First-principles data

Calculations on Hg<sub>2</sub>Zn<sub>5</sub>S<sub>5</sub>Te<sub>2</sub> (space group R3m, No. 160) with GGA-PBEsol yield an arithmetic mean of the Voigt and Reuss shear moduli of 23.24 GPa, a Hill-averaged Young's modulus of 61.92 GPa, a second-order elastic constant C<sub>11</sub> of 91.53 GPa, a second-order elastic constant C<sub>12</sub> of 47.49 GPa, a second-order elastic constant C<sub>13</sub> of 40.51 GPa and a second-order elastic constant C<sub>33</sub> of 114.2 GPa.
With HSE, we obtain for SrMgSi (space group Pnma) a theoretical minimum direct band gap of 0.436 eV.
With LDA, we obtain for K2ThSnS4 (space group P2/m) a theoretical energy gap of 1.4 eV.
Calculations on NiCuGa<sub>2</sub> (space group I-4m2, No. 119) with GGA-PBEsol yield a minimum optical phonon frequency ω<sub>min</sub> at the Γ point (imaginary modes negative) of 129.7 cm^-1.